Computed values

| formula | space group | case | theory | remark | closest beryllium–oxygen distance, charge state +2 [Å] | Be off-site displacement, q = +2 [Å] | closest beryllium–oxygen distance, charge state 0 [Å] | Be off-site displacement, q = 0 [Å] |
|---|---|---|---|---|---|---|---|---|
| ordered Mg0.5Zn0.5O | Pmc2_1, #26 | Be-on-Mg substitution, an ordered alloy | HSE | this charge state isn't settled | 1.59 | 0.29 | 1.70 | 0.04 |
| tausonite (strontium titanate) | - | Be-on-Sr substitution | DD-RSH-CAM | this charge state isn't settled | 1.55 | 1.16 | 1.55 | 1.42 |